Calculated properties

At the r2SCAN+rVV10 level, CsGdZnSe3 in Cmcm shows a vibrational free energy (50 K) of 21 meV/atom, a vibrational free energy (100 K) of 14 meV/atom, a vibrational free energy (200 K) of -13 meV/atom, a vibrational free energy (298 K) of -52 meV/atom, a vibrational free energy (600 K) of -215 meV/atom and a vibrational free energy (1000 K) of -491 meV/atom.
According to r2SCAN+U, ScCrV2O6 in P1 has a mean phonon frequency (Sc) of 282 cm-1, a mean phonon frequency (Cr) of 303 cm-1, a mean phonon frequency (V) of 290 cm-1 and a mean phonon frequency (O) of 454 cm-1.
At the r2SCAN+rVV10 level, SnP2S6 in R3 (T/K = 300) shows a lattice thermal conductivity (a) of 7.5 W/(m K), a lattice thermal conductivity (b) of 7.5 W/(m K) and a lattice thermal conductivity (c) of 1.5 W/(m K).
According to r2SCAN+rVV10, ZrSnS3 in Pnma has a rms displacement at 298 K (S, a) of 0.114 Å, a rms displacement at 298 K (S, b) of 0.096 Å and a rms displacement at 298 K (S, c) of 0.106 Å.
According to r2SCAN with spin–orbit coupling, AgAlGeSe4 in I-4 has a undoped conductivity over relaxation time (a, 900 K) of 0.00015 ×10¹⁸ per Ω m s and a undoped conductivity over relaxation time (c, 900 K) of 0.00018 ×10¹⁸ per Ω m s.
According to r2SCAN with spin–orbit coupling, negative charge carriers (e⁻) in Zr2TiO6 in P42/mnm has a highest power factor over relaxation time (300 K) of 26 ×10¹⁰ W/(m K² s), a highest power factor over relaxation time (600 K) of 36 ×10¹⁰ W/(m K² s) and a highest power factor over relaxation time (900 K) of 34 ×10¹⁰ W/(m K² s).
According to DFT-r2SCAN, K2Zn2Si8O19 in C2 (remark: signs depend on the cell's orientation) has a piezoelectric strain coefficient (d34) of 1.6 pC/N and a piezoelectric strain coefficient (d36) of 0.8 pC/N.
At the PBEsol+U level, Ni5O8 in C2/m (remark: without LO-TO splitting) shows a top optical phonon of 681 cm⁻¹.